compound & space group & case & method & remark & net spin moment [μB/atom] & experimental value \\
\hline
AgPd2Cr & P4/mmm, no. 123 & at p = 16 GPa & HSEsol & - & 0.94 & - \\
half-Heusler MnNiSb & - & under biaxial strain of +0.75% in the (001) plane & DFT-r2SCAN & - & 1.34 & unstrained MnNiSb (C1_b half-Heusler, F-43m): saturation moment per atom = 1.33 μB \\
infinite-layer NiLaO2 & - & - & LDA+U & - & 0.23 & - \\
Co7Ti & P-6m2, no. 187 & +1.5% equibiaxial strain in (0001), other strain components zero & v2-sregTM & doubtful & 1.11 & - \\
FeMnYGe2 & I-4m2, no. 119 & under biaxial strain of +0.75% in the (001) plane & DFT-HSE06 & - & 1.19 & - \\
BaLaFeRuO6 & P-42c & - & DFT-r2SCAN & - & 0.70 & - \\
MgVO3 & Cmcm & +2.4% biaxial strain in the (100) plane, other dimensions held & vdW-DF2 & - & 0.20 & - \\
HfZrVSe6 & R3 & - & DFT (LDA) & - & 0.13 & - \\
Co2GdGe2 & I4/mmm, no. 139 & under +4.5% shear between [001] and [100] & WC & - & 0.00 & - \\
AlMn3Te6 & Pm, no. 6 & at p = 3 GPa & DFT-PBEsol & - & 0.92 & - \\
RuCr3Mo2Mn2 & Pmmm, no. 47 & at p = 9 GPa & DFT (LDA) & - & 0.30 & - \\
Co3Nb & I4/mmm, no. 139 & - & DFT-PBEsol & doubtful & 0.47 & Co3Nb (C15, Fd-3m): saturation moment per atom = 0.128 μB \\
H4CrNBr3 & P63, no. 173 & - & DFT-r2SCAN & - & 0.44 & - \\
Co2PtCu4 & P1 & - & BEEF-vdW & - & 0.50 & - \\
Ni2SrF8 & I422, no. 97 & - & PBE+U & - & 0.18 & - \\
NiCoFeMn & Pmmm, no. 47 & at p = 3 GPa & DFT-PBEsol & - & 0.00 & NiCoFeMn (fcc, Fm-3m) at ambient pressure: saturation moment per atom = 0.19 μB (as-cast, not at 0 K) \\